Calculations on RuP2O6 (C2/c) with r2SCAN+rVV10 yield a bulk elastic modulus of 83 GPa.